Computed values

- chlorinated monoclinic HfO$_2$($\bar{1}$11) with 2.3 terminal and 6.9 bridging Cl per nm², recoil ejection of O from the surface, θ = 50° from the outward normal, φ random over open azimuths, O with 3 O-Hf surface bonds sitting 2.20 Å beneath the highest atom, 1.31 nm² cell, T = 0 K: r2SCAN meta-GGA mean length of its O-Hf bonds to the surface before the kick 2.03 angstrom, Bader charge on the kicked O atom before the kick -1.25 e, mean Bader charge on the bonded Hf neighbors before the kick 2.57 e